surface reaction CH3CHCH2_ads → CH3CHCH_ads + H_ads on single-crystal Ru(10-15) | optB88-vdW//rev-vdW-DF2 (remark: not checked against measurements) | reaction energy with each species adsorbed separately: 0.17 eV
the reaction SiF4* → SiF3* + F* on Mo(110) | optB88-vdW//rev-vdW-DF2 (remark: not checked against measurements) | reaction energy with each species adsorbed separately: -0.94 eV